| Compound | Theory | Remark | Result |
|---|---|---|---|
| trigonal Sb2Te(0001) grown on tetragonal Ga2AsP(001) [zincblende (100)], fit 4 | r2SCAN+rVV10 | this method failed a lab check: work of separation | ideal work of separation (W_sep) 0.538 J m-2 |
| I4/mmm MoSi2(001) on Cc Cu2GeS3(010) | r2SCAN+rVV10 with HSE06 band edges | this method failed a lab check: a barrier's change between two metals on one substrate | n-type SBH 0.421 eV; p-type SBH 0.810 eV |
| SiO2(100) (P4_12_12)/rhombohedral RbSmO2(10-14) stack | r2SCAN+rVV10 with HSE06 band edges | 4f levels left out | VBO (SiO2 − RbSmO2) -1.91 eV; CBO (SiO2 − RbSmO2) 0.760 eV |
| ZrO2 covered by Zr3Fe | r2SCAN with HSE06 band edges | a learned potential made the glass; doubtful | p-type SBH 4.23 eV |
| wurtzite-derived Zn2PN3 | HSE06 | - | minimum vertical separation between the two lowest conduction bands near the CBM (HSE06, up to 5 eV) 1.89 eV |
| Pb(001) on Ti-ended CaTiO3(010) (orthorhombic perovskite structure) | r2SCAN+rVV10 | - | interfacial distance 2.56 Å |
| interface of ZnO with MgZnO (Mg fraction 0.125) on Mg0.125Zn0.875O(0001) | HSE06 + SOC | this method failed a lab check: barrier for holes | VBO (ZnO − Mg0.125Zn0.875O) 0.103 eV |
| cubic NaCl(100) covered by hexagonal Ho(10-10) | r2SCAN+rVV10 with HSE06 band edges | this method failed a lab check: a barrier's change between two metals on one substrate; 4f levels left out | n-type SBH 0.963 eV; p-type SBH 5.72 eV |
| P63/mmc Nb2AlC(0001) on Pnma CaSc2O4(100) | r2SCAN+rVV10 | - | shortest interatomic distance across the interface 2.08 Å; interface dipole (ID) 2.40 eV |
| K2NiF4-type Ba2ZrS4(001) grown on cubic BeS(100) | r2SCAN+rVV10 | - | ideal work of separation (W_sep) 1.33 J m-2; shortest interatomic distance across the interface 2.01 Å; interface dipole (ID) -2.25 eV |
| interface of ZnCdSe (Zn fraction 0.5) with Cd0.625Mg0.375S0.5625Se0.4375 on Zn0.75Cd0.25Se(001) | HSE06 + SOC | - | CBO (Cd0.625Mg0.375S0.5625Se0.4375 − Zn0.5Cd0.5Se) 0.118 eV; VBO (Zn0.5Cd0.5Se − Cd0.625Mg0.375S0.5625Se0.4375) 0.555 eV; calculated band gap of Zn0.5Cd0.5Se 1.73 eV; calculated band gap of Cd0.625Mg0.375S0.5625Se0.4375 2.40 eV |
| monolayer SnSb2Te4 stacked on monolayer PtTeS | r2SCAN+rVV10 with HSE06 band edges | unreliable, as it has next to no gap; this method failed a lab check: barrier for holes | VBO (PtTeS − SnSb2Te4) -0.899 eV |